{"compound": "LuNiAs (lutetium nickel arsenide)", "space_group": "#194", "method": "r2SCAN meta-GGA", "remark": "doubtful", "DOS within ~0.2 eV of E_F [states/eV per atom]": 0.359}
{"compound": "intermetallic Ta3Ni", "space_group": "#223", "system": "in the Ta3Pd lattice", "method": "r2SCAN+rVV10", "DOS within ~0.2 eV of E_F [states/eV per atom]": 0.973, "maximum site-projected spin moment [Bohr magnetons]": 0.000}